Computed values

[DFT-r2SCAN] LaYNi (space group P2_1/m, no. 11): average atomic basin volume of lanthanum from Bader analysis = 31.8 Å^3, average atomic basin volume of yttrium from Bader analysis = 23.5 Å^3, average atomic basin volume of nickel from Bader analysis = 25.4 Å^3
[DFT-r2SCAN] TiTa4 (space group R-3m, no. 166): volume per atom = 18 A^3/atom